Computed values

amorphous In-Ga mixed oxide with a molar In-to-Ga ratio of 1:5, O atom (neighbours Ga at 1.86 Å (which has 4 O), Ga at 1.87 Å (4 O), Ga at 1.89 Å (4 O)), sample 5, generated by quenching, no defect introduced, smeared by 1 eV, energy axis anchored to the peak position measured for ZnO
functional: r2SCAN with a full core hole
remark: not checked against measurements; a learned potential made the glass
peak cross-section of the O K-edge absorption (1st of 4 peaks): 1.32 Mb
peak cross-section of the O K-edge absorption (2nd of 4 peaks): 1.02 Mb
peak cross-section of the O K-edge absorption (3rd of 4 peaks): 0.78 Mb
peak cross-section of the O K-edge absorption (4th of 4 peaks): 0.44 Mb

amorphous In-Zn oxide (In:Zn = 2:1), O atom (neighbours In at 2.11 Å (which has 6 O), In at 2.11 Å (5 O), In at 2.20 Å (6 O)), defect-free, quenched sample 4, 1 eV broadening, energy scale calibrated to ZnO's measured peak
functional: LAK with a full core hole on r2SCAN geometries
remark: not checked against measurements; a learned potential made the glass
peak cross-section of the O K-edge absorption (1st of 2 peaks): 1.28 Mb
peak cross-section of the O K-edge absorption (2nd of 2 peaks): 0.58 Mb

In-Ga-Zn oxide (amorphous, 2:3:1 metal atomic ratio), O atom (neighbours Ga at 1.82 Å (which has 4 O), Ga at 1.88 Å (4 O), In at 2.23 Å (6 O); 1.76 Å from the defect) at an O vacancy (charge +2; the missing O was bonded to 1 In and 2 Ga; nearest metals Ga at 1.9 Å, Ga at 2.3 Å, In at 2.5 Å, In at 3.0 Å and Ga at 3.2 Å), 1 eV line broadening, absolute energy scale set by the measured peak of ZnO
functional: r2SCAN with half a core hole
remark: not checked against measurements; a learned potential made the glass
peak cross-section of the O K-edge absorption (1st of 3 peaks): 1.37 Mb
peak cross-section of the O K-edge absorption (2nd of 3 peaks): 0.82 Mb
peak cross-section of the O K-edge absorption (3rd of 3 peaks): 0.42 Mb

amorphous InGaZnO4 (cooled at 3 K/ps), O atom (neighbours Zn at 1.96 Å (which has 5 O), Zn at 2.01 Å (4 O), Zn at 2.09 Å (4 O), In at 2.13 Å (5 O)), defect-free, quenched sample 7, 1 eV broadening, energy scale calibrated to ZnO's measured peak
functional: r2SCAN with a full core hole
remark: not checked against measurements; a learned potential made the glass
peak cross-section of the O K-edge absorption (1st of 4 peaks): 1.35 Mb
peak cross-section of the O K-edge absorption (2nd of 4 peaks): 0.76 Mb
peak cross-section of the O K-edge absorption (3rd of 4 peaks): 0.60 Mb
peak cross-section of the O K-edge absorption (4th of 4 peaks): 0.38 Mb